Computed values

compound & symmetry & functional & Γ-point frequency of the computational cell's topmost phonon branch [cm-1] \\
\hline
RbNaCdO2 & C2/m, monoclinic & r²SCAN+D3(BJ) & 505.5 \\
Hg3STe2 & C2, monoclinic & DFT (PBEsol) & 304.6 \\
AgAuSe & P21/m & r2SCAN meta-GGA & 227.6 \\
Si2STe3 & Cm, monoclinic & PET-OMAD-S+D3(BJ) (machine-learned potential) & 502.2 \\